Ge1 Se8 Si1 Ti1 Zr1 (space group No. 119), at a pressure of 10 GPa | MACE-MPA-0 (machine-learned potential) | cell volume per atom: 23 A^3/atom
Cr1 Hf2 N4 Ti1 (space group No. 10) | SCAN | calculated band-gap energy: 0.0 eV
bcc platinum | MACE-MPA-0 (machine-learned potential) | E − E_fcc: 98.67 meV/atom
SnHfSi2O8 (space group Pm) | MACE-MPA-0 (machine-learned potential) (remark: without LO-TO splitting) | highest optical phonon frequency at Γ: 853 cm-1